crystal & symmetry & case & theory & remark & result \\
\hline
substrate-free HfO$_2$ film with a thickness of 4 cation layers, cut parallel to the (010) plane of the polar Pca21 crystal & - & bulk P ∥ c, clean slab & one-shot HSE06 on r2SCAN+rVV10 orbitals and geometries & not checked against measurements; it may have no barrier to the lower form; only metastable; the k-mesh can miss a band edge & electron affinity from the bulk CBM, averaged over both surfaces 2.33 eV \\
displacement of H$_2$O from [Cr(H$_2$O)$_6$]³⁺ by NH$_2$OH to form [Cr(NH$_2$OH)(H$_2$O)$_5$]³⁺ in aqueous solution & - & ligand, in any protonation state: hydroxylamine & PBE0-D3(BJ)/SMD//B3LYP-D4 with no outer waters & the same calculation in ωB97M-V/SMD missed its lab check; the method's mean absolute error on like measurements is 8.8 log units & log K for binding at 25 °C 8.0 \\
one Ir atom on a free-standing octahedral (1T) HfS$_2$ monolayer missing one S atom from its upper face & - & at the highest point of the minimum-energy path through the sheet & r2SCAN+rVV10 & - & energy required to deform the sheet 1.64 eV \\
H out-diffusion at the Al/Sc-terminated Al$_3$Sc(111) surface & - & 10.3 H/nm² adlayer (9 per cell), initial state: weakest-bound atom at its most stable site up to 2.15 Å deep, final state: at its most stable surface site, others adsorbed throughout & BEEF-vdW on rescaled rev-vdW-DF2 geometries & not checked against measurements; the saddle leads to a state with another adatom moved & effective barrier for the overall process, ZPE not included 0.38 eV \\
the reaction Ta((CH3)3CN)(N(CH3)2)(NH2)* → Ta((CH3)3CN)(N(CH3)2)(NH)* + H* on N-terminated ε-TaN(10-11) & - & - & r2SCAN+rVV10//rev-vdW-DF2 & this method puts whole depositions too far uphill & reaction energy at infinite separation of the adsorbed species -1.04 eV \\
the gas-phase dissociative ionization e⁻ + InMe3(NH3) → InMe3 + NH3⁺ + 2 e⁻ & - & - & CCSD(T)//ωB97X-D3(BJ) & not checked against measurements & 0 K thermochemical threshold energy 10.78 eV \\
acid dissociation [TaO(C$_2$H$_4$NO$_2$)(OH)$_2$(H$_2$O)] ⇌ [TaO(C$_2$H$_4$NO$_2$)(OH)$_3$]⁻ + H⁺ in water & - & ligand, in any protonation state: glycinate & ωB97M-V/C-PCM//B3LYP-D4 with no outer waters and a literature proton hydration energy & the same calculation in ωB97M-V/SMD missed its lab check & acid dissociation exponent at 25 °C 3.8 \\
gaseous SiPh(OMe)3 & - & name: trimethoxy(phenyl)silane & ωB97X-D3(BJ) & - & r(Si-C) (center to ligand) 1.853 Å; r(Si-O) (center to ligand) 1.634 Å; smallest C–Si–O bond angle 107 °; maximum C-Si-O angle 114 °; θ$_{min}$(O–Si–O) 106 °; max. bond angle O-Si-O 113 ° \\
gas-phase dissociation TiCl4(NCMe)⁻ (in loosely held pieces) → TiCl4⁻ + MeCN & - & NCMe: acetonitrile & ωB97M-V//ωB97X-D3(BJ) & not checked against measurements & dissociation energy (T = 0 K) 0.44 eV \\
the gas-phase dissociative electron attachment e⁻ + BCl(PH3) → B(PH3)⁻ + Cl & - & - & PBE0-D3(BJ)//ωB97X-D3(BJ) & not checked against measurements; a ground state's spin is unsure; the neutral has a lower form & 0 K thermochemical threshold energy 3.78 eV \\
L21 Ru$_2$NbAl & - & - & r2SCAN meta-GGA & not checked against measurements; it has a gap in HSE06, so may be no metal & closed hole pocket share of the Fermi surface area 47 %; closed electron pocket share of the Fermi surface area 53 % \\
interstitial H in amorphous InGaZnO4 & - & charge +1, as a hydroxyl whose O is bonded to Ga at 1.89 Å, Ga at 1.89 Å, with the next O 1.7 Å from H & r2SCAN meta-GGA & a learned potential made the glass; this method's wavenumbers just missed their lab check & O-H stretching frequency in the harmonic approximation 2938 cm⁻¹; O–H bond length 1.005 Å; Q$_B$(H) 0.65 e \\
cyclo-C(CHCH)CHCHCHCH adsorbed on Rh(211) & - & - & RPBE//rev-vdW-DF2 & the same calculation in rev-vdW-DF2 missed its lab check & formation energy ΔE$_f$ with respect to gaseous CH$_4$ and H$_2$ 8.32 eV \\
the gas-phase ion-pair formation e⁻ + BH2(NH2) → BH2⁺ + NH2⁻ + e⁻ & - & - & PBE0-D3(BJ)//ωB97X-D3(BJ) & not checked against measurements & 0 K thermochemical threshold energy 13.84 eV \\
HN(CH$_3$)$_2$ on the mixed hafnium/nitrogen-terminated HfN (100) surface & - & - & rev-vdW-DF2 & the program warned about an electronic state & change in zero-point vibrational energy (ZPVE) upon adsorption 0.06 eV; q$_{Bader}$(ads) -0.08 e; ΔΦ (after minus before adsorption) at one adsorbate per 1.03 nm² -0.43 eV; highest harmonic wavenumber of the adsorbate 3240 cm⁻¹ \\
clean (110) facet of W & - & reaction [C2H3O2]* + MoO2Cl2 → Cl* + [C2H3O2]MoO2Cl* at a full inhibitor layer of acetic acid (bound by AcOH → C2H3O2* + ½ H2; 7.4 per nm²), less one molecule per cell,, 1.48 nm² supercell, gas pressure 10 Pa & transition-state theory on r2SCAN+rVV10 & not checked against measurements; from a constrained structure, not a true saddle; with estimated vibrations & Arrhenius activation energy of the reaction from the adsorbed state at 400 °C 1.54 eV; log10 of the forward prefactor in s⁻¹ at 400 °C, with the adsorbed state as the initial state 13.2; base-10 logarithm of the unimolecular rate constant from the adsorbed state in s⁻¹ at 400 °C 1.7; log10 of the backward rate constant (s⁻¹) at 400 °C 11.1; log10 of the forward rate per site in s⁻¹ at 400 °C, ignoring the reverse reaction -1.1 \\
a free-standing (001) film of 8 cation layers cut from tetragonal (P42/nmc) Hf0.5Zr0.5O2 & - & indexed on a 3.6 × 3.6 × 5.2 Å cell, Hf and Zr in alternate planes, in-plane lattice relaxed, with areas as cut, bare & one-shot HSE06 on r2SCAN+rVV10 orbitals and geometries & not checked against measurements; the film left that phase as it relaxed, and what it became depends on the search & surface excess energy per unit area relative to the parent crystal, averaged over both sides 0.804 J m-2; ΔE$_{tot}$ w.r.t. the bulk P21/c phase 286.4 meV per cation \\
amorphous Si$_3$N$_4$ with 4.3 NH$_2$ and 4.3 NH per 100 Å² of surface & - & reaction C2H3O2* + H2O → AcOH + OH* at a full inhibitor layer of acetic acid (bound by AcOH + NH2* → C2H3O2* + NH3; 4.3 per nm²), 1.16 nm² periodic slab model & r2SCAN+rVV10 & its edge-sharing tetrahedra may be unusually reactive; one patch of a glass that a learned potential made; the slab has a lower form & O–Si bond length of the newly formed bond in the product 1.63 Å \\
an N dangling bond (backed by three Ga) near the interface of Si3N4 on the polar faces of GaN & - & 0.8 Å into the GaN from interface 2, the N face, (000-1), of GaN against Si3N4, total charge 0, reaction: N-H + H′2 → N-H′ + HH′ & HSE06 hybrid DFT & one path at one site in one model; not checked against measurements & relative energy of the initial configuration (zero: neutral passivated defect alone + gaseous H$_2$) 0.21 eV; product-state energy referenced to the isolated neutral passivated defect and gaseous H$_2$ 0.21 eV \\
bare Ir(111) & - & adsorbed atomic F, coverage 0.98 per nm² & r2SCAN on r2SCAN+rVV10 geometries & - & work function Φ of the adsorbate/substrate system 5.92 eV \\
zinc-blende InP & F-43m & Sb on P's site, neutral & r2SCAN meta-GGA & - & on-site IFC of Sb (isotropic) 10.2 eV/Å² \\
vacancy-compensated Mg-doped Pca2₁ Hf$_{0.5}$Zr$_{0.5}$O$_2$, Mg on 3.12% of cation sites and vacancies on 1.56% of O sites & - & (001) film, equibiaxial strain -3%, one SQS realization (Zr$_{16}$Hf$_{15}$MgO$_{63}$), lowest unconstrained path found for polarization switching in 32 f.u. & r2SCAN meta-GGA & not checked against measurements; the path passes a structure below both polar states & ferroelectric switching energy barrier 26.5 meV per formula unit \\
aqueous conversion of [Zn(C6H5O7)(OH)(H2O)]²⁻ (distorted trigonal bipyramidal, singlet, ligand bound by 1 alcohol OH and 2 carboxyl O, protonated at coordinated alcohol O) to [Zn(C6H5O7)(OH)(H2O)2]²⁻ (square pyramidal, singlet, ligand bound by 1 alcohol OH and 1 carboxyl O, protonated at coordinated alcohol O) & - & balanced by liquid water; ligand, in any protonation state: citrate & PBE0-D3(BJ)/SMD//B3LYP-D4 with no outer waters & not checked against measurements & standard Gibbs free energy change at 25 °C 27.0 kJ/mol \\
wurtzite AlN & No. 186 & interstitial H (H$_{i}$), defect charge of -1 & r2SCAN meta-GGA & - & H–Al interatomic distance (3 closest Al neighbours) 1.75 Å; radial force constant k$_r$ between H and each of its 3 nearest Al neighbours 2.4 eV/Å²; H–N interatomic distance (3 closest N neighbours) 2.27 Å; radial force constant k$_r$ between H and each of its 3 nearest N neighbours 3.7 eV/Å²; interatomic distance r between H and its 4th–6th closest N atoms 2.28 Å; bond-stretching force constant k between H and its 4th through 6th closest N atoms 2.9 eV/Å² \\